Computed values

compound & space group & case & method & result \\
\hline
Ca2Tl3InN & P3m1 & - & r²SCAN+rVV10 & density 7.94 g/cm³; cohesive energy 3.17 eV/atom; states at Fermi level 0.32 per eV per atom \\
PaAlBr₆Cl₂ & C2, monoclinic & - & r²SCAN & volume 36.3 Å³/atom \\
Ca₁₅RhO₃₂ & I4/mmm, tetragonal & - & PBE0 & energy of formation -1.76 eV/atom \\
Ta₂SnO₆ & P31m, trigonal & - & HSE & computed least direct gap 3.47 eV \\
SiN & Pbca & - & DD-r²SCANH & computed band gap 3.99 eV \\
CaHgO2 & R-3m & - & r²SCAN & density 6.56 g/cm³; energy above competing phases -110 meV/atom; cohesive energy 3.98 eV/atom \\
Ga₂Ni₃Si & P3̄m1, trigonal & - & r²SCAN & computed band gap 0.00 eV \\
ThScBi & I4/mmm & (103) surface & r²SCAN+rVV10 & surface energy 1.24 J/m2 \\